First-principles data

Q: What does r²SCAN+rVV10 give for AgInSe₄Sn (I4̄)?
A: The rms displacement along one axis at 0 K (Ag) is 0.054 Å, the rms displacement along one axis at 0 K (In) is 0.044 Å, the rms displacement along one axis at 0 K (Sn) is 0.040 Å and the rms displacement along one axis at 0 K (Se) is 0.047 Å.

Task: estimate the r²SCAN with spin–orbit coupling result for holes in Rh2TeO6 (P42/mnm) (remark: The undoped crystal's own electrons and holes change the coefficient by 10 μV/K or more up to 10²⁰ per cm³ at 300 K, up to 10²¹ at 600 K and up to 10²¹ at 900 K, and the second set's often at heavier doping and lower temperature too. Those values, of which some even have their sign reversed, hang on the gap, and on giving electrons and holes the same relaxation time. r2SCAN usually makes a gap too narrow. HSE06 gives these bands a gap of 1.51 eV).
Answer: Seebeck coefficient at 600 K (doping 1e+18 per cm³) -155 μV/K, Seebeck coefficient at 600 K (doping 1e+19 per cm³) -154 μV/K, Seebeck coefficient at 600 K (doping 1e+20 per cm³) -133 μV/K and Seebeck coefficient at 600 K (doping 1e+21 per cm³) 100 μV/K